bilayer ZrSe2 (antiparallel, midway between AbC AcB and AbC BaC), stacking listed bottom to top, anions in uppercase, symmetric dual-gate doping, electronic temperature 300 K, fixed atomic positions
functional: LDA
remark: not checked against measurements
electronic free energy relative to AbC AcB stacking with 3×10¹³ holes per cm²: 11.86 meV per unit cell
electronic free energy relative to AbC AcB stacking with 1×10¹³ holes per cm²: 12.03 meV per unit cell
electronic free energy relative to AbC AcB stacking with 0.3×10¹³ holes per cm²: 12.00 meV per unit cell
electronic free energy relative to AbC AcB stacking with no carriers: 12.02 meV per unit cell
electronic free energy relative to AbC AcB stacking with 0.3×10¹³ electrons per cm²: 12.06 meV per unit cell
electronic free energy relative to AbC AcB stacking with 1×10¹³ electrons per cm²: 12.08 meV per unit cell